First-principles data

cubic AgAlCd₂ [F4̄3m]; DFT (PBE) (remark: without LO-TO splitting); highest phonon wavenumber at q = 0 (without LO–TO splitting) 137 cm-1